Simulation summary

Crystal; Space group; System; Theory; Remark; Result
monoclinic Na2LiNb3O6; #8; -; r²SCAN; -; "crystal density 5.568 g/cm^3; mean nearest-neighbour (NN) spacing 2.152 Å; a-axis length 5.086 Å; unit-cell parameter b 8.809 Å; unit-cell parameter c 5.939 Å; β angle of the conventional unit cell 106.6 deg"
trigonal HfNbV2N4; #156; -; GGA-PBEsol; without LO-TO splitting; highest optical phonon frequency at Γ 690 cm-1
monoclinic LiCuGa2Se2S2; #5; +2.4% equibiaxial strain in (010); HSE; -; "calculated E_g (direct) 2.443 eV; strain energy 4.833 meV atom⁻¹; ⟨σ_∥⟩ (tension positive) 1.491 GPa"
Ca2MgTe3; P-3m1; -; r²SCAN; -; electron effective mass m* 0.39 m0
ZnSc2Zr; P4/mmm; -; PET-MAD-S 1.6 (machine-learned potential); -; lowest zone-center optical phonon frequency (negative if imaginary) 115.2 cm-1
trigonal AcHgO6I; #149; +3% biaxial strain in (0001), no Poisson relaxation; GGA-PBEsol; without LO-TO splitting; highest optical phonon frequency at Γ 648 cm-1
orthorhombic SnMoTe4; #59; -; SCAN+rVV10; -; cell volume per atom 28.7 A^3/atom
tetragonal ordered PtIn0.5Ga0.5; #123; -; GGA-PBEsol; -; ΔH_f -0.46 eV per atom